Calculated properties

At the transition-state theory on r²SCAN+rVV10 level, a single Ag adatom on 1.5% biaxially tensile-strained Cu(110) (remark: not checked against measurements) shows a jump rate per path along the easiest diffusion direction at 25 °C of 4.1e+07 s⁻¹, a jump rate per path along the easiest diffusion direction at 100 °C of 3.4e+08 s⁻¹, a jump rate per path along the easiest diffusion direction at 250 °C of 3.9e+09 s⁻¹ and a jump rate per path along the easiest diffusion direction at 400 °C of 1.5e+10 s⁻¹.

At the transition-state theory on PBEsol level, a single Zn adatom on Rh(110) (remark: the same calculation in r2SCAN+rVV10 missed its lab check on barriers) shows a jump rate per path along the easiest diffusion direction at 25 °C of 1.7e+06 s⁻¹, a jump rate per path along the easiest diffusion direction at 100 °C of 2.9e+07 s⁻¹, a jump rate per path along the easiest diffusion direction at 250 °C of 7.1e+08 s⁻¹ and a jump rate per path along the easiest diffusion direction at 400 °C of 4.3e+09 s⁻¹.